Calculated properties

monoclinic RbSO2H (space group C2/m, monoclinic), neutral O vacancy (V(O)) (site 2 of 3), supercell size: 40 atoms, reference: pure elements; r²SCAN+rVV10; defect formation enthalpy ΔHf: 3.00 eV
cubic MgHfNi4 (space group F-43m, cubic), neutral Hf antisite on the Mg site (Hf(Mg)), supercell size: 24 atoms, reference: pure elements; PBEsol; defect formation enthalpy ΔHf: -0.46 eV
trigonal Nb2W2Mo3C7 (space group P3m1, trigonal); r²SCAN+SOC (remark: doubtful: it includes the strain energy of another functional's geometry); ΔEf: -0.22 eV per atom
(1 0 0)-oriented triclinic Pd5Au4Ag2 surface (space group P-1, triclinic), 14.3 Å slab; LDA (remark: doubtful: it includes the strain energy of another functional's geometry); specific surface energy: 2.13 J/m²
tetragonal Nb2IrSi2 (space group P4/mbm, tetragonal); PET-OMat-S (machine-learned potential); elastic stiffness constant C44: 107.8 GPa; Poisson's ratio (Voigt–Reuss–Hill average): 0.269; polycrystalline P-wave velocity: 6.062 km/s; polycrystalline transverse sound velocity: 3.406 km/s; Debye temperature derived from elastic moduli: 452.5 K
monoclinic YSeO3F (space group P21/c, monoclinic), H replacing O (H(O)) (3-fold site), 1-in-12 replacement; evGW@r²SCAN; computed widest band gap in the vicinity of the Fermi level: 3.338 eV; computed energy gap between occupied and unoccupied states: 3.338 eV
(0 0 1)-oriented tetragonal FeCo4Ni4 surface (space group I4/mmm, tetragonal), 6.9 Å slab; HISS (remark: doubtful: it includes the strain energy of another functional's geometry); specific surface energy: 0.93 J/m²
Y3Sc2InN6 (space group Cmmm); r2SCAN; CBM effective mass: 0.30 m_e
(11-20)-oriented hexagonal Ru5Pt surface (space group P-6m2, hexagonal), 8.1 Å slab; PBEsol; specific surface energy: 3.54 J/m²
monoclinic In4Ga3N7 (space group Cm, monoclinic), S replacing N (S(N)) (site 6 of 7), 1-in-21 replacement; LDA (remark: doubtful: it includes the strain energy of another functional's geometry); substitutional energy: 0.59 eV
(1 0 0)-oriented monoclinic MoRu6 surface (space group C2/m, monoclinic), 8.4 Å slab; WC (remark: doubtful: it includes the strain energy of another functional's geometry); specific surface energy: 3.40 J/m²
cubic NaAg3HfS4 (space group P-43m, cubic), neutral Na vacancy (V(Na)), supercell size: 36 atoms, reference: pure elements; LAK (remark: doubtful: it includes the strain energy of another functional's geometry); defect formation enthalpy ΔHf: 3.18 eV
HfTiSnS6 (space group R3), sheet, 1 layer; MS1; CBM effective mass: 0.57 m_e
monoclinic Rb4RhO4 (space group C2/m, monoclinic); vdW-DF-cx; ΔEf: -1.38 eV per atom
monoclinic Ru2O5 (space group C2/c, monoclinic), N replacing O (N(O)) (site 3 of 3), 1-in-20 replacement; HSE06 (remark: doubtful: the cell isn't fully relaxed); density of states N(E) averaged over approximately EF ± 0.4 eV: 0.337 states/eV per atom
trigonal Cd3Zn3SeTe5 (space group P3m1, trigonal); vdW-DF; computed widest band gap in the vicinity of the Fermi level: 0.494 eV; computed energy gap between occupied and unoccupied states: 0.494 eV